With r2SCAN+rVV10, we obtain for anatase-type TiO₂ containing 1 interstitial Li and 1 Ti-site Ga for every 16 formula units (lowest-energy configuration found, zero stress, space group C2, axes of the ideal anatase cell with a ≤ b) (remark: not checked against measurements) a unit-cell dimension a of 3.789 Å, a b lattice parameter of 3.789 Å, a c-axis lattice constant of 9.503 Å and a volume per formula unit of 34.10 Å3.